Computed values

At the derived from first-order quasi-harmonic phonons in HSE06 (with r2SCAN's k-mesh correction) level, rutile hafnium oxide shows a mismatch between 5 × 10⁻⁶/K and the mean linear thermal expansion from 300 to 1000 K by HSE06 of 1.1 10⁻⁶/K.